r²SCAN gives a defect pair of a Fe dopant on a Ga site and a B dopant on a Ga site in wurtzite gallium nitride (charge 0, C1 symmetry, local vibrational mode: the 5th highest of 7, in a phonon gap) a vibration angle of the defect's B atom with respect to the c-axis of 87 °.